Simulation summary

At the SevenNet-0 (machine-learned potential) level, PtAuSn8 (C222) shows a volume of 25.6 Å³/atom.
At the DFT-PBEsol level, orthorhombic ordered W$_{0.25}$Mo$_{0.75}$C (Imm2, no. 44) shows a volume of 10.2 Å³/atom.